Task: estimate the r2SCAN+rVV10 result for B2H6 precursor or reactant on a fluorinated monoclinic HfO2(-111) surface with 18.3 fluorine atoms per nm² (molecular adsorption, coverage 0.76 nm⁻²) (remark: the surface is metastable, as it has a lower form).
Answer: min. d(H–Hf), adsorbate H to surface Hf 2.35 Å and largest change in B-H bond length on adsorption 0.017 Å